Computed values

r2SCAN predicts that interstitial F in bixbyite In2O3 (space group Ia-3) (in its lowest form at each charge) (remark: not checked against measurements) has an Ω_rel at q = 0 of 7.8 Å^3.